formula	case	method	result
the transition state of the gas-phase protolysis BCl(CH3)2 + HCl → BCl2CH3 + CH4	singlet path	ωB97X-D3(BJ)	modulus of the imaginary frequency ω‡ 1046 cm⁻¹; internuclear distance R(B–H) of the additional bond between the two reactant fragments 1.46 Å; Mayer bond order of the additional B–H bond between the two reactants 0.18; Hirshfeld partial charge summed over the first reactant's atoms 0.00 e
transition state of the gas-phase abstraction Mo((CH3)3CN)2Cl2 + CH3 → Mo((CH3)3CN)2Cl + CH3Cl	on the S = 1/2 spin surface	ωB97X-D3(BJ)	modulus of the imaginary frequency ω‡ 825 cm⁻¹; internuclear distance R(Mo–C) of the additional bond between the two reactant fragments 3.54 Å; Mayer bond order of the additional Mo–C bond between the two reactants 0.16; Hirshfeld partial charge summed over the first reactant's atoms -0.07 e; total spin population on the atoms of the first reactant 0.54
transition state of the gas-phase reaction Mo(MeCp)(CO)(NO) + Si(CH3)(OSiH3)3 → Mo(Si(OSiH3)3)(MeCp)(CH3)(CO)(NO)	singlet path; second reactant: a molecular model of a methyl; surface modeled: a low-k organosilicate	ωB97X-D3(BJ)	modulus of the imaginary frequency ω‡ 185 cm⁻¹; Hirshfeld partial charge summed over the first reactant's atoms 0.11 e
the transition state of the gas-phase oxidative addition RuCl2(CO)2 + SiH2Cl2 → Ru(SiH2Cl)Cl3(CO)2	triplet path	ωB97X-V	modulus of the imaginary frequency ω‡ 110 cm⁻¹; Hirshfeld partial charge summed over the first reactant's atoms 0.08 e; total spin population on the atoms of the first reactant 1.56
saddle point for the gas-phase MoO2(CH3)Br + Al(CH3)3 → MoO2(CH3)2 + Al(CH3)2Br ligand-exchange reaction	singlet pathway	ωB97X-D3(BJ)	modulus of the imaginary frequency ω‡ 88 cm⁻¹; internuclear distance R(O–Al) of the additional bond between the two reactant fragments 1.82 Å; Mayer bond order of the additional O–Al bond between the two reactants 0.76; Hirshfeld partial charge summed over the first reactant's atoms -0.12 e
transition state of the gas-phase ligand exchange MoCl5 + Al(N(CH3)2)3 → Mo(N(CH3)2)Cl4 + Al(N(CH3)2)2Cl	on the doublet potential energy surface, step 2 of 2	ωB97X-D3(BJ)	modulus of the imaginary frequency ω‡ 60 cm⁻¹; Hirshfeld partial charge summed over the first reactant's atoms -0.01 e; total spin population on the atoms of the first reactant 0.98
transition state for the gas-phase protolysis reaction Ti(CH3O)Cl3 + CH3OH → Ti(CH3O)2Cl2 + HCl	singlet pathway	ωB97X-D3(BJ)	modulus of the imaginary frequency ω‡ 696 cm⁻¹; Hirshfeld partial charge summed over the first reactant's atoms -0.07 e
the transition state of the gas-phase ligand exchange WO(CH3)3F + Al(CH3)3 → WO(CH3)4 + Al(CH3)2F	singlet path, step 2 of 2	ωB97X-D3(BJ)	modulus of the imaginary frequency ω‡ 85 cm⁻¹; Hirshfeld partial charge summed over the first reactant's atoms -0.14 e